| crystal | system | method | remark | result |
|---|---|---|---|---|
| gaseous IrFCl3 | name: trichlorofluoroiridium | ωB97X-D3(BJ) | - | largest Cl–Ir–F bond angle 179 degrees |
| P42/nmc tetragonal HfO2 containing 9.38% silicon on the metal sites | relaxed lattice parameters and positions (zero stress), one Hf29Si3O64 SQS, no configurational averaging | r2SCAN+rVV10 | not checked against measurements; the tetragonal cell is distorted, and is tetragonal only on average | bulk modulus K (VRH) 213 GPa; shear modulus (Voigt–Reuss–Hill average) 45 GPa |